LAK on r²SCAN geometries gives an O atom (bonded to 2 In and 1 Ga; 3.67 Å from the defect) at an O vacancy (charge +2; the missing O was bonded to 1 In and 3 Zn; nearest metals Zn at 1.9 Å, Zn at 2.1 Å, In at 2.6 Å, Zn at 2.9 Å and Ga at 3.3 Å) in InGaZnO4 (amorphous, quench rate = 270 K/ps) (remark: such values missed their lab check; a learned potential made the glass; includes a lasting rearrangement of the glass) a quadrupole coupling C_Q of ¹⁷O of 4.04 MHz.

r²SCAN with semicore states gives an O atom (bonded to 1 In, 1 Ga and 1 Zn at 1.84 to 2.19 Å) in a-In–Ga–Zn–O with cation ratio In:Ga:Zn = 2:1:2 (melt-quench model no. 1, without defects) (remark: such values missed their lab check; a learned potential made the glass) a quadrupole coupling C_Q of ¹⁷O of -4.03 MHz.